First-principles data

According to PBE0-D3(BJ), the gas-phase reaction Te(vinyl)2 → Te(vinyl) + vinyl has a Te-C distance to the leaving ligand in the reactant of 2.090 Å, a total Wiberg-Mayer bond order to the leaving ligand of 1.01, a relaxed force constant of the bond that breaks of 241 N/m, a Bader charge on the leaving ligand in the reactant of -0.30 e and an electronic dissociation energy to unrelaxed fragments of 298 kJ/mol.